Relaxed structures from a DFT study of interstitial O near the interface of SiO2 on the polar faces of Al0.25Ga0.75N

They can include metastable forms and reference structures, such as a clean host or a free molecule. Learned potentials proposed many of the starting structures, and made any amorphous part.

A periodic cell (Al20Ga59H6N75O74Si33, charge +2), relaxed in r2SCAN:
267
Lattice="11.4786 0 0 -0.4415 11.4701 0 0.8757 -0.6175 24.9292" pbc="T T T"
N 2.293 8.85 0.329
N 8.499 7.187 0.465
Ga 4.152 9.401 0.54
N 4.679 11.232 0.461
N 9.42 4.162 0.674
N 6.255 4.89 0.732
N 3.299 5.729 0.712
N 0.172 6.452 0.684
N 5.435 7.88 0.679
N 1.907 0.406 0.838
N 1.046 3.39 0.843
N 7.787 10.316 0.817
N 10.389 1.123 0.924
N 7.262 1.918 0.852
N 4.144 2.73 0.93
N 10.788 9.559 0.855
Ga 8.044 5.405 1.234
Ga 1.934 7.039 1.229
Ga 10.306 7.709 1.218
Ga 6.825 0.104 1.326
Ga 3.754 0.889 1.268
Ga 11.171 4.702 1.319
Ga 7.21 8.506 1.301
Al 1.091 10.062 1.274
Al 0.611 1.646 1.442
Ga 9.048 2.399 1.395
Ga 2.787 3.987 1.418
Al 5.025 6.15 1.381
Al 9.501 10.848 1.422
Ga 5.929 3.168 1.485
O 4.274 9.817 2.659
N 8.056 5.442 3.24
N 1.954 6.973 3.244
N 10.291 7.715 3.208
N 1.133 9.971 3.202
N 6.848 0.127 3.284
N 3.72 0.927 3.263
N 0.648 1.627 3.312
N 9.02 2.41 3.343
N 11.185 4.672 3.272
N 5.032 6.138 3.292
N 7.172 8.47 3.262
N 9.452 10.786 3.301
N 5.934 3.18 3.403
N 2.805 4.005 3.355
N 4.036 8.821 3.514
Ga 1.967 0.325 3.886
Ga 10.349 1.112 3.93
Ga 1.038 3.419 3.948
Ga 9.417 4.21 3.929
Al 6.359 4.926 3.931
Al 3.266 5.733 3.922
Ga 0.146 6.448 3.881
Ga 8.55 7.207 3.9
Ga 10.779 9.5 3.863
Ga 7.681 10.26 3.929
Ga 7.278 1.909 3.977
Ga 4.125 2.712 3.952
Al 5.568 7.803 3.974
Al 2.214 8.669 3.995
Ga 4.666 11.339 3.969
N 1.954 0.327 5.829
N 6.347 4.953 5.827
N 3.246 5.748 5.826
N 5.454 7.985 5.841
N 10.789 9.504 5.814
N 10.336 1.1 5.866
N 7.213 1.826 5.907
N 4.132 2.644 5.889
N 1.008 3.432 5.881
N 9.458 4.204 5.877
N 0.197 6.436 5.856
N 8.545 7.235 5.856
N 2.385 8.714 5.877
N 7.638 10.294 5.881
N 4.616 11.002 5.86
Al 6.799 0.077 6.507
Ga 3.698 0.844 6.504
Ga 0.629 1.614 6.487
Ga 9.006 2.388 6.473
Ga 5.918 3.17 6.509
Ga 2.789 3.946 6.473
Al 11.196 4.682 6.47
Ga 8.101 5.45 6.533
Ga 5.024 6.201 6.549
Al 1.93 6.946 6.469
Ga 10.324 7.735 6.478
Ga 7.217 8.496 6.538
Al 4.154 9.233 6.451
Ga 1.05 10.036 6.502
Ga 9.45 10.773 6.465
N 6.776 0.096 8.391
N 3.689 0.877 8.444
N 0.667 1.568 8.428
N 8.995 2.374 8.39
N 2.824 3.909 8.405
N 11.199 4.661 8.354
N 1.941 6.946 8.358
N 10.296 7.767 8.427
N 4.194 9.228 8.363
N 9.458 10.758 8.4
N 5.882 3.215 8.456
N 8.052 5.436 8.484
N 5.073 6.231 8.525
N 7.155 8.474 8.489
N 1.079 10.091 8.453
Ga 2.397 8.753 8.941
Ga 10.328 1.091 9
Ga 7.226 1.899 9.044
Al 4.133 2.667 8.96
Ga 9.432 4.155 9.036
Ga 0.13 6.454 8.972
Ga 7.681 10.277 9.032
Al 1.974 0.366 9.083
Ga 1.045 3.379 9.054
Ga 3.287 5.67 9.064
Ga 8.536 7.229 9.126
Ga 10.793 9.533 9.115
Ga 4.575 11.034 9.05
Al 6.338 4.937 9.156
Al 5.436 8.003 9.169
N 4.095 2.727 10.793
N 10.315 1.111 10.9
N 9.45 4.095 10.948
N 0.163 6.49 10.898
N 2.378 8.682 10.87
N 7.714 10.286 10.943
N 2.011 0.392 11.024
N 7.269 1.909 10.989
N 1.001 3.303 11
N 3.214 5.715 11.041
N 4.547 11.02 11.028
N 6.33 4.923 11.111
N 8.549 7.239 11.066
N 10.847 9.579 11.116
Al 1.89 6.954 11.223
N 5.356 8.075 11.155
Ga 6.806 0.107 11.54
Ga 11.213 4.665 11.545
Ga 3.825 1.002 11.554
Al 0.564 1.529 11.592
Al 9.032 2.358 11.584
Ga 5.833 3.074 11.597
Ga 1.207 10.055 11.627
Ga 9.446 10.83 11.596
Ga 2.761 3.886 11.659
Ga 8.164 5.404 11.674
Ga 7.226 8.539 11.708
Al 3.957 9.335 11.674
Ga 4.988 6.214 11.821
Ga 10.34 7.739 11.759
O 5.069 1.946 13.027
O 2.653 9.78 13.102
O 11.722 0.934 13.203
H 2.779 3.784 13.186
O 6.955 -0.068 13.307
O 9.326 2.128 13.272
O 11.405 5.13 13.281
H 10.51 7.854 13.287
O 8.717 5.222 13.38
O 7.537 8.907 13.473
O 4.992 6.029 13.638
O 9.094 11.029 13.752
Si 10.307 1.074 13.99
Si 7.503 10.401 14.066
Si 10.102 5.224 14.213
Si 5.196 2.264 14.642
O 3.252 7.699 14.562
O 6.375 3.405 14.749
Si 2.991 9.285 14.671
O 4.394 10.036 14.875
Si 4.117 6.366 14.954
O 3.715 2.722 15.101
O 10.16 4 15.248
O 2.972 5.234 15.219
O 10.089 6.559 15.164
O 10.628 1.453 15.523
O 5.592 1.012 15.564
O 6.905 10.468 15.577
O 1.149 3.233 15.696
Si 2.683 3.75 15.808
O 1.877 9.558 15.802
Si 5.353 10.908 15.847
O 7.739 5.598 15.853
Si 11.068 2.947 16.043
Si 7.106 4.082 16.047
O 5.003 6.61 16.328
Si 8.923 6.679 16.275
O 8.617 8.276 16.493
O 10.896 9.667 16.604
O 8.121 3.026 16.731
O 5.9 4.294 17.111
Si 0.938 9.403 17.134
Si 9.456 9.405 17.324
O 4.828 10.553 17.323
O 3.01 3.777 17.366
O 10.607 3.066 17.6
O 8.604 10.76 17.605
Si 5.558 5.783 17.651
O 9.44 6.185 17.728
O 1.036 7.934 17.857
Si 9.042 2.976 18.079
O 1.396 10.54 18.216
O 6.894 6.297 18.469
Si 3.107 4.617 18.721
O 4.365 5.645 18.723
O 9.866 8.918 18.821
Si 5.335 -0.452 18.871
Si 8.442 0.044 18.932
O 8.846 1.596 18.873
O 1.788 5.536 18.9
Si 8.4 5.79 18.911
O 6.865 -0.066 19.116
O 4.449 0.896 19.085
O 8.545 4.178 19.064
Si 1.349 7.06 19.211
Si 1.647 -0.369 19.74
O 3.338 3.445 19.796
O 4.427 9.73 19.763
O 2.582 7.801 19.947
O 2.069 1.176 19.96
Si 3.547 1.866 20.041
O 11.555 6.895 20.224
Si 9.923 9.85 20.157
O 8.61 10.771 20.243
O 11.151 10.889 20.171
O 8.878 6.51 20.277
Si 3.232 9.095 20.654
O 2.107 10.248 20.779
Si 10.177 7.138 21.017
O 10.021 8.729 21.304
O 4.322 1.924 21.462
O 5.778 -0.237 21.982
O 3.603 8.623 22.182
Si 5.233 1.176 22.528
O 10.127 6.477 22.54
O 1.463 7.331 23.194
O 6.482 1.874 23.317
O 5.326 4.07 23.287
O 11.483 4.263 23.263
O 2.749 4.726 23.334
O 7.429 6.257 23.299
O 8.32 -0.56 23.448
O 10.191 1.893 23.395
O 8.784 4.092 23.376
Ga 6.127 10.54 23.416
O 1.553 0.922 23.508
O 4.755 6.534 23.456
O 8.657 8.325 23.529
Si 2.607 8.404 23.454
O 5.925 8.713 23.525
Ga 1.172 5.579 23.642
Si 8.982 6.746 23.644
O 1.965 9.899 23.599
O 4.137 0.658 23.686
Ga 7.033 3.656 23.705
O 10.409 10.298 23.652
Si 10.217 3.447 23.781
Si 4.212 5.041 23.832
Si 6.191 7.167 23.821
Ga 11.294 0.576 23.864
Si 2.722 -0.038 23.997
Si 8.915 9.834 23.974
H 1.948 2.755 24.746
H 8.116 1.284 24.755
H 5.099 2.164 24.844
H 11.608 9.041 24.763

A periodic cell (Al20Ga59H6N75O74Si33, charge +2), relaxed in r2SCAN:
267
Lattice="11.4786 0 0 -0.4415 11.4701 0 0.8757 -0.6175 24.9292" pbc="T T T"
N 2.308 8.822 0.439
N 8.503 7.147 0.476
N 9.443 4.118 0.643
N 6.338 4.788 0.608
N 5.434 7.913 0.639
N 4.64 11.044 0.569
N 3.309 5.704 0.686
N 0.171 6.426 0.684
N 7.264 1.851 0.846
N 1.068 3.381 0.845
N 10.767 9.542 0.841
N 7.799 10.292 0.838
N 1.902 0.403 0.858
N 10.401 1.106 0.917
N 4.152 2.688 0.934
Al 5.105 6.087 1.052
Ga 8.088 5.363 1.209
Ga 10.302 7.694 1.216
Ga 4.097 9.286 1.195
Ga 6.809 0.045 1.34
Ga 3.76 0.837 1.291
Ga 11.182 4.68 1.316
Ga 1.925 7.024 1.25
Ga 7.227 8.486 1.289
Al 1.06 10.057 1.272
Al 0.615 1.643 1.444
Ga 9.044 2.363 1.385
Ga 5.948 3.114 1.444
Ga 2.813 3.973 1.423
Al 9.5 10.834 1.424
O 5.459 5.776 2.809
N 8.134 5.407 3.217
N 10.241 7.73 3.204
N 4.069 9.323 3.216
N 1.089 10.003 3.199
N 6.786 0.056 3.297
N 3.721 0.897 3.274
N 0.637 1.646 3.314
N 9.002 2.386 3.339
N 11.208 4.685 3.274
N 1.881 7.054 3.254
N 7.142 8.472 3.255
N 9.451 10.791 3.304
N 5.958 3.118 3.373
N 2.824 4.023 3.363
N 4.632 6.593 3.594
Ga 1.955 0.338 3.876
Ga 10.346 1.11 3.927
Ga 4.14 2.678 3.941
Ga 1.043 3.42 3.948
Ga 9.466 4.173 3.923
Al 6.531 4.783 3.92
Ga 0.1 6.496 3.876
Ga 8.499 7.211 3.891
Al 2.358 8.791 3.886
Ga 10.781 9.502 3.862
Ga 7.686 10.268 3.917
Ga 4.561 11.092 3.923
Ga 7.255 1.813 3.961
Al 3.027 5.761 4.008
Al 5.416 8.233 3.957
N 1.939 0.356 5.827
N 6.323 4.984 5.772
N 5.415 8.096 5.844
N 2.396 8.757 5.822
N 10.772 9.522 5.817
N 10.323 1.118 5.867
N 7.198 1.845 5.902
N 4.115 2.673 5.883
N 0.992 3.452 5.883
N 9.446 4.218 5.875
N 3.172 5.767 5.883
N 0.166 6.466 5.86
N 8.513 7.256 5.851
N 7.628 10.32 5.88
N 4.593 11.038 5.893
Al 6.765 0.097 6.495
Ga 3.695 0.865 6.49
Ga 0.616 1.63 6.483
Ga 8.986 2.401 6.464
Ga 5.897 3.188 6.491
Ga 2.77 3.954 6.488
Al 11.184 4.709 6.466
Ga 8.085 5.475 6.517
Ga 4.995 6.272 6.467
Al 1.89 7.021 6.466
Ga 10.293 7.759 6.471
Ga 7.19 8.53 6.53
Al 4.115 9.301 6.493
Ga 1.048 10.053 6.469
Ga 9.435 10.791 6.46
N 6.76 0.12 8.393
N 3.671 0.907 8.445
N 0.648 1.592 8.428
N 8.978 2.396 8.385
N 5.865 3.242 8.442
N 2.805 3.931 8.416
N 11.182 4.687 8.354
N 1.913 6.989 8.359
N 10.271 7.792 8.426
N 4.166 9.258 8.396
N 1.06 10.116 8.438
N 9.44 10.782 8.4
N 8.032 5.457 8.469
N 5.057 6.262 8.48
N 7.136 8.498 8.489
Ga 10.312 1.114 8.994
Ga 7.209 1.922 9.035
Al 4.117 2.689 8.958
Ga 9.414 4.178 9.025
Ga 3.272 5.706 9.034
Ga 0.11 6.481 8.965
Ga 2.37 8.788 8.955
Ga 7.663 10.304 9.027
Al 1.959 0.388 9.073
Ga 1.028 3.401 9.05
Al 6.311 4.967 9.132
Ga 8.514 7.254 9.116
Ga 10.78 9.558 9.104
Ga 4.558 11.067 9.053
Al 5.413 8.024 9.16
N 4.08 2.752 10.794
N 10.298 1.133 10.896
N 9.435 4.116 10.941
N 0.144 6.514 10.893
N 2.356 8.708 10.883
N 7.696 10.307 10.94
N 1.995 0.414 11.021
N 7.252 1.933 10.985
N 0.982 3.326 10.997
N 3.199 5.741 11.024
N 4.53 11.045 11.035
N 6.312 4.947 11.095
N 8.53 7.259 11.061
N 10.83 9.602 11.115
Al 1.874 6.977 11.214
N 5.338 8.094 11.155
Ga 6.786 0.131 11.54
Ga 11.196 4.69 11.536
Ga 3.808 1.026 11.555
Al 0.549 1.552 11.586
Al 9.014 2.379 11.582
Ga 5.818 3.099 11.595
Ga 2.748 3.917 11.649
Ga 1.189 10.083 11.635
Ga 9.427 10.851 11.592
Ga 8.142 5.426 11.667
Ga 10.321 7.762 11.75
Ga 7.203 8.56 11.705
Al 3.94 9.359 11.68
Ga 4.97 6.235 11.815
O 5.057 1.964 13.027
O 2.647 9.802 13.117
O 11.711 0.953 13.196
H 2.747 3.81 13.178
O 6.952 -0.047 13.305
O 9.317 2.147 13.268
O 11.391 5.151 13.273
H 10.474 7.871 13.283
O 8.707 5.232 13.37
O 7.526 8.928 13.468
O 4.984 6.019 13.63
O 9.088 11.047 13.745
Si 10.299 1.093 13.985
Si 7.498 10.421 14.065
Si 10.091 5.235 14.21
O 3.263 7.706 14.544
Si 5.19 2.273 14.644
O 6.377 3.406 14.747
Si 2.997 9.289 14.68
O 4.403 10.035 14.883
Si 4.119 6.37 14.951
O 3.712 2.74 15.108
O 10.157 4.011 15.242
O 2.969 5.247 15.23
O 10.083 6.57 15.158
O 10.623 1.466 15.517
O 5.578 1.017 15.565
O 6.911 10.491 15.578
O 1.145 3.247 15.697
Si 2.679 3.763 15.822
O 7.745 5.599 15.848
O 1.897 9.541 15.829
Si 5.355 10.915 15.857
Si 11.065 2.959 16.043
Si 7.108 4.084 16.046
O 5.01 6.616 16.321
Si 8.925 6.683 16.28
O 8.628 8.28 16.504
O 10.923 9.649 16.634
O 8.121 3.026 16.728
O 5.9 4.299 17.106
Si 0.965 9.385 17.169
Si 9.475 9.4 17.344
O 4.846 10.551 17.334
O 2.995 3.787 17.381
O 10.603 3.074 17.598
Si 5.565 5.791 17.646
O 8.625 10.758 17.616
O 9.447 6.178 17.727
O 1.071 7.92 17.897
Si 9.039 2.975 18.08
O 1.428 10.521 18.248
O 6.905 6.303 18.457
Si 3.128 4.612 18.745
O 4.378 5.65 18.722
O 9.874 8.911 18.841
Si 5.354 -0.467 18.887
Si 8.461 0.038 18.946
O 8.846 1.596 18.872
Si 8.405 5.79 18.913
O 1.816 5.531 18.964
O 6.886 -0.087 19.133
O 4.475 0.887 19.096
O 8.539 4.177 19.062
Si 1.372 7.057 19.264
Si 1.674 -0.377 19.768
O 3.394 3.433 19.805
O 4.438 9.722 19.781
O 2.084 1.177 19.954
O 2.588 7.808 20.019
Si 3.567 1.849 20.053
Si 9.94 9.84 20.181
O 11.18 10.865 20.196
O 8.884 6.502 20.277
O 11.562 6.884 20.252
O 8.642 10.783 20.258
Si 3.258 9.104 20.709
O 2.143 10.272 20.824
Si 10.177 7.124 21.036
O 10.024 8.713 21.32
O 4.321 1.87 21.486
O 5.809 -0.287 22.041
O 3.645 8.661 22.238
Si 5.243 1.122 22.545
O 10.122 6.447 22.547
O 6.162 8.634 23.095
O 11.52 4.241 23.244
O 1.558 7.299 23.234
O 6.471 1.881 23.299
O 5.382 4.139 23.255
O 8.834 4.071 23.29
O 2.763 4.683 23.298
O 10.219 1.87 23.355
O 7.417 6.228 23.369
O 1.578 0.878 23.494
O 4.716 6.574 23.49
Si 2.694 8.373 23.534
Ga 6.041 10.365 23.5
O 8.227 -0.582 23.557
Ga 7.087 3.63 23.607
Ga 1.199 5.557 23.645
O 8.73 8.305 23.571
O 10.365 10.313 23.623
O 4.165 0.606 23.717
Si 10.251 3.42 23.744
Si 8.975 6.722 23.655
O 1.992 9.848 23.68
Si 4.211 5.048 23.793
Si 6.174 7.237 23.768
Ga 11.314 0.558 23.855
Si 2.736 -0.072 24.024
Si 8.886 9.832 23.989
H 8.124 1.189 24.749
H 1.975 2.749 24.747
H 11.587 9.021 24.748
H 5.088 2.125 24.847

A periodic cell (Al20Ga59H6N75O74Si33), relaxed in r2SCAN:
267
Lattice="11.4786 0 0 -0.4415 11.4701 0 0.8757 -0.6175 24.9292" pbc="T T T"
N 2.242 8.86 0.369
N 8.476 7.184 0.492
N 4.622 11.159 0.489
N 9.398 4.163 0.677
N 6.239 4.902 0.738
N 3.289 5.744 0.728
N 0.143 6.459 0.688
N 5.387 7.955 0.706
N 1.865 0.417 0.84
N 1.027 3.404 0.845
N 10.732 9.572 0.84
N 7.763 10.326 0.827
N 10.361 1.134 0.925
N 7.226 1.916 0.851
N 4.121 2.744 0.922
Ga 4.046 9.393 1.005
Ga 1.903 7.054 1.248
Ga 10.28 7.721 1.229
Ga 6.779 0.098 1.323
Ga 3.724 0.902 1.262
Ga 11.149 4.71 1.331
Ga 8.027 5.407 1.255
Ga 7.196 8.52 1.312
Al 1.025 10.076 1.292
Al 0.582 1.663 1.448
Ga 9.011 2.4 1.403
Ga 2.771 4.004 1.43
Al 5.02 6.175 1.395
Al 9.463 10.859 1.437
Ga 5.904 3.174 1.486
N 3.802 9.719 2.914
N 3.675 0.971 3.247
N 1.951 7.031 3.232
N 10.281 7.721 3.209
N 1.014 10.005 3.208
N 6.785 0.092 3.279
N 0.612 1.657 3.313
N 8.983 2.406 3.347
N 11.173 4.696 3.278
N 8.053 5.431 3.25
N 5.07 6.097 3.296
N 7.191 8.457 3.269
N 9.407 10.798 3.31
N 5.922 3.159 3.4
N 2.794 4.042 3.361
O 4.158 8.545 3.727
Ga 1.935 0.34 3.863
Ga 10.323 1.119 3.929
Ga 4.106 2.714 3.942
Ga 1.031 3.443 3.942
Ga 9.414 4.2 3.93
Al 6.361 4.888 3.933
Al 3.274 5.784 3.907
Ga 0.173 6.484 3.866
Ga 8.566 7.194 3.904
Al 2.328 8.789 3.876
Ga 10.742 9.511 3.873
Ga 7.641 10.264 3.93
Ga 4.555 11.204 3.887
Ga 7.234 1.86 3.965
Al 5.654 7.728 4.027
N 1.943 0.339 5.814
N 6.356 4.931 5.831
N 3.255 5.764 5.818
N 0.204 6.443 5.848
N 2.386 8.748 5.817
N 10.77 9.507 5.823
N 4.606 10.991 5.838
N 10.329 1.102 5.866
N 7.206 1.812 5.902
N 4.125 2.647 5.885
N 1.007 3.441 5.877
N 9.462 4.198 5.879
N 8.557 7.222 5.861
N 5.509 7.942 5.888
N 7.629 10.286 5.886
Al 1.94 6.986 6.424
Al 4.168 9.213 6.401
Al 6.772 0.063 6.482
Ga 3.702 0.829 6.47
Ga 0.627 1.62 6.471
Ga 8.994 2.384 6.463
Ga 5.914 3.154 6.499
Ga 2.79 3.96 6.457
Al 11.2 4.692 6.459
Ga 8.104 5.442 6.534
Ga 10.331 7.733 6.471
Ga 1.056 10.033 6.46
Ga 9.437 10.775 6.459
Ga 5.037 6.186 6.559
Ga 7.236 8.484 6.559
N 11.199 4.661 8.345
N 1.947 6.951 8.328
N 4.2 9.216 8.342
N 6.772 0.09 8.38
N 3.687 0.873 8.427
N 0.664 1.571 8.417
N 8.99 2.373 8.383
N 2.824 3.91 8.395
N 10.298 7.761 8.42
N 1.078 10.09 8.429
N 9.452 10.76 8.397
N 5.882 3.209 8.453
N 8.053 5.432 8.487
N 5.077 6.218 8.536
N 7.168 8.469 8.507
Al 4.13 2.663 8.943
Ga 2.401 8.755 8.908
Ga 10.326 1.094 8.982
Ga 7.222 1.891 9.031
Ga 1.046 3.382 9.043
Ga 9.435 4.152 9.031
Ga 3.283 5.671 9.049
Ga 0.139 6.455 8.953
Ga 7.676 10.277 9.023
Ga 4.572 11.023 9.021
Al 1.97 0.362 9.05
Ga 8.544 7.224 9.133
Ga 10.794 9.53 9.086
Al 6.341 4.929 9.156
Al 5.44 7.996 9.153
N 4.1 2.716 10.781
N 2.38 8.68 10.849
N 10.316 1.11 10.887
N 9.45 4.092 10.942
N 0.171 6.48 10.879
N 7.711 10.283 10.939
N 2.005 0.382 11.002
N 7.27 1.902 10.982
N 1.007 3.299 10.99
N 3.215 5.71 11.034
N 4.546 11.012 11.015
N 6.333 4.916 11.113
N 8.558 7.23 11.072
N 5.358 8.069 11.15
N 10.844 9.569 11.088
Al 1.892 6.948 11.195
Ga 6.806 0.102 11.532
Ga 3.817 0.99 11.508
Ga 11.215 4.663 11.532
Al 0.564 1.529 11.572
Al 9.035 2.357 11.567
Ga 5.833 3.067 11.587
Ga 1.197 10.042 11.579
Ga 9.451 10.823 11.55
Ga 2.762 3.878 11.662
Ga 8.177 5.393 11.678
Ga 7.234 8.529 11.698
Al 3.959 9.326 11.657
Ga 4.989 6.205 11.805
Ga 10.352 7.731 11.761
O 5.082 1.963 13.036
O 2.676 9.748 13.102
O 11.722 0.939 13.189
H 2.811 3.76 13.18
O 6.949 -0.076 13.304
O 9.319 2.118 13.261
O 11.4 5.128 13.272
H 10.57 7.851 13.274
O 8.702 5.238 13.394
O 7.532 8.901 13.469
O 4.998 6.033 13.632
O 9.094 11.023 13.757
Si 10.306 1.067 13.972
Si 7.507 10.396 14.054
Si 10.094 5.225 14.2
Si 5.213 2.266 14.645
O 3.274 7.695 14.607
Si 3.003 9.278 14.675
O 6.388 3.409 14.767
O 4.391 10.046 14.907
Si 4.14 6.357 14.958
O 3.737 2.711 15.141
O 10.16 3.991 15.234
O 2.996 5.228 15.232
O 10.104 6.543 15.181
O 10.635 1.446 15.508
O 5.62 1.015 15.57
O 6.918 10.462 15.573
O 1.159 3.227 15.682
Si 2.693 3.745 15.812
O 1.879 9.546 15.806
O 7.753 5.587 15.893
Si 5.373 10.912 15.858
Si 11.074 2.943 16.02
Si 7.123 4.072 16.065
O 5.038 6.59 16.329
Si 8.948 6.666 16.287
O 8.631 8.263 16.512
O 10.907 9.664 16.63
O 8.134 3.007 16.744
O 5.918 4.274 17.138
Si 0.953 9.4 17.148
Si 9.463 9.394 17.342
O 4.871 10.565 17.347
O 2.983 3.783 17.38
O 10.627 3.056 17.586
O 8.605 10.747 17.625
Si 5.581 5.77 17.658
O 9.463 6.182 17.747
O 1.051 7.94 17.893
Si 9.068 2.966 18.081
O 1.421 10.546 18.217
O 6.911 6.283 18.487
Si 3.117 4.62 18.733
O 4.376 5.647 18.719
O 9.871 8.909 18.839
Si 5.359 -0.45 18.899
O 8.88 1.588 18.882
O 1.808 5.547 18.939
Si 8.421 5.783 18.924
Si 8.463 0.04 18.956
O 4.469 0.898 19.104
O 8.574 4.169 19.067
O 6.887 -0.056 19.153
Si 1.361 7.069 19.254
Si 1.669 -0.362 19.741
O 3.367 3.447 19.802
O 4.442 9.731 19.782
O 2.08 1.189 19.947
O 2.589 7.817 19.989
Si 3.563 1.867 20.061
Si 9.944 9.84 20.176
O 11.173 10.88 20.162
O 8.889 6.504 20.288
O 11.561 6.882 20.254
O 8.638 10.771 20.263
Si 3.252 9.11 20.697
O 2.132 10.274 20.786
Si 10.18 7.126 21.053
O 10.048 8.721 21.317
O 4.319 1.92 21.484
O 5.777 -0.226 22.03
O 3.611 8.659 22.222
Si 5.231 1.18 22.567
O 10.096 6.457 22.561
O 1.485 7.333 23.19
O 6.121 8.669 23.207
O 6.446 1.937 23.342
O 5.328 4.165 23.254
O 11.477 4.273 23.27
O 2.744 4.736 23.35
O 10.18 1.917 23.379
O 8.775 4.115 23.372
O 7.39 6.265 23.403
O 8.242 -0.55 23.51
O 1.531 0.921 23.494
O 4.694 6.606 23.521
Si 2.623 8.408 23.506
Ga 6.047 10.437 23.465
O 8.729 8.33 23.552
O 1.95 9.9 23.604
O 10.354 10.343 23.618
O 4.112 0.668 23.705
Ga 7.014 3.719 23.721
Ga 1.167 5.591 23.661
Si 8.952 6.744 23.677
Si 10.202 3.464 23.787
Si 6.146 7.247 23.843
Ga 11.269 0.597 23.873
Si 4.2 5.088 23.853
Si 2.695 -0.036 24.006
Si 8.873 9.856 23.981
H 1.935 2.774 24.749
H 11.548 9.05 24.748
H 8.076 1.275 24.754
H 5.086 2.193 24.838
